crystal, space group, functional, remark, "calculated direct gap Eg,dir [eV]"
rhombohedral MgHg₃SeTe₃, R3m, GGA-PBEsol, doubtful: the gap is so narrow that the bands may be crossed or inverted, 0.036